Simulation summary

compound	space group	method	E_mix (ref. Rb2TiBr6 and Rb2TiCl6, both Fm-3m) [meV per atom]
TiRb2Br4Cl2	I4/mmm, No. 139	MS1	1.637